Cu₂CaO₂ (No. 141), under biaxial strain of -2% in the (001) plane / GGA-PBE / unit-cell edge length a 5.231 Å / c lattice constant 9.637 Å / crystallographic density D_x 5.016 g/cc / average nearest-neighbor distance 1.947 Å / shortest Cu nearest-neighbour distance 1.862 Å / longest Cu–neighbour distance in the first coordination sphere 1.862 Å